Computed values

| Crystal | Symmetry | Case | Method | Result | lab value |
|---|---|---|---|---|---|
| Mg3V5B12 | P-6m2 | - | r2SCAN | current spin polarization (I_maj − I_min)/(I_maj + I_min) 0.0 % | - |
| SrCeTa2O8 | C2 | - | r2SCAN | magnetic moment per atom 0.00 μB per atom | - |
| caesium aluminate (CsAlO2) | Fd-3m | - | r2SCAN | theoretical band gap 5.36 eV | - |
| sodium orthophosphate (Na3PO4) | R3c | - | diffusion Monte Carlo on cohesion (with LDA's fixed nodes) | DMC cohesive energy 4.61 eV/atom | Na3PO4 (P-421c): cohesive energy 3550.7 kJ/mol (enthalpy of atomisation at 298.15 K) |
| GaSb deformed to −1.7% strain | - | - | PBEsol | ΔE vs. binaries 0.0 meV/atom | - |
| 1T-nickel ditelluride (0001) surface | - | non-spin-polarized | r2SCAN+rVV10 | surface energy γ 0.32 J/m² | - |
| TlYO2Br2 | Immm | - | r2SCAN+rVV10 | cell volume per atom 24.8 Å³/atom | - |
| scheelite-type calcium wolframate | - | - | HSE06 | theoretical band gap 5.71 eV | - |